Computed values

compound & case & method & remark & result \\
\hline
substrate-free ZrO₂ film 6 cation layers thick, cut parallel to the (001) plane of the antipolar Pbca crystal & hkl relative to a 10.1 Å × 5.3 Å × 5.1 Å cell, unpassivated & r2SCAN+rVV10 & not checked against measurements & surface energy (mean of both faces) 2.02 J/m^2; relative energy with the bulk monoclinic (P21/c) phase set to zero 578.5 meV per cation; E_rel of the parent crystal (reference: bulk monoclinic P21/c) 21.0 meV per cation; magnitude of the vacuum potential step across the slab 0.00 eV \\
a free-standing (111) film of 5 cation layers cut from cubic P-43m HfO2 & at -3% biaxial strain, bare, held to its symmetry & LDA on r2SCAN+rVV10 geometries & not checked against measurements; keeps its phase only while its symmetry is held & surface energy (mean of both faces, relative to the equally strained crystal) 1.16 J/m^2; E − E_bulk(monoclinic P21/c, unstrained) 456.5 meV per cation; difference in vacuum energy level, positively poled face minus negatively poled face -0.53 eV \\
a free-standing (110) film of 3 cation layers cut from non-polar orthorhombic (Pbcn) Hf0.5Zr0.5O2 & indexed on a 5.0 × 5.7 × 5.2 Å cell, Hf and Zr in alternate planes, bare & HSE06 on r2SCAN+rVV10 geometries & not checked against measurements & surface energy (mean of both faces) 1.40 J/m^2; relative energy with the bulk monoclinic (P21/c) phase set to zero 656.9 meV per cation; E_rel of the parent crystal (reference: bulk monoclinic P21/c) 84.5 meV per cation; magnitude of the vacuum potential step across the slab 0.00 eV \\